Simulation summary

substitutional Cl at the O site in low-density amorphous InGaZnO₄ (ρ = 5.24 g/cm³), on a threefold-coordinated O site with Ga (1.84, 1.84 Å) and Zn (2.04 Å) neighbors in the pristine host
functional: HISS
remark: a learned potential made the glass; not checked against measurements; one site in one model
Fermi level, counted upwards from the conduction band minimum, at which the ion takes two electrons and parts into a neutral O vacancy and a distant ion (charge +1): -0.13 eV